Mo(110) without adsorbates, one impact of a neutral 50 eV Ar atom, incident along the normal, aimed at a point 0.1 Å from the middle of the widest gap between the top atoms, on a line that passes 1.56 Å from Mo at the top and 1.72 Å from Mo at the top, slab at 0 K, depths below the host's highest atom, negative above it; r2SCAN molecular dynamics (remark: one trajectory, not a mean); kinetic energy of the projectile (at 0.8 fs) 50.03 eV; kinetic energy of the projectile (at 5 fs) 49.98 eV; kinetic energy of the projectile (at 9.2 fs) 49.60 eV; kinetic energy of the projectile (at 13.4 fs) 48.40 eV; kinetic energy of the projectile (at 17.7 fs) 44.45 eV; kinetic energy of the projectile (at 22.4 fs) 33.79 eV
amorphous Al2O3 bearing F, in a rearranged configuration, one impact of a neutral 25 eV Ar atom, incident along the normal, on a line that passes 0.41 Å from Al 1.6 Å below the top and 1.94 Å from O 0.8 Å below the top, slab at 0 K, depths below the host's highest atom, negative above it; r2SCAN molecular dynamics (remark: one trajectory, not a mean; a learned potential made the glass); kinetic energy of the projectile (at 1.2 fs) 25.05 eV; kinetic energy of the projectile (at 7.1 fs) 24.99 eV; kinetic energy of the projectile (at 13 fs) 24.31 eV; kinetic energy of the projectile (at 19 fs) 20.77 eV; kinetic energy of the projectile (at 25.4 fs) 7.70 eV; kinetic energy of the projectile (at 28.3 fs) 2.63 eV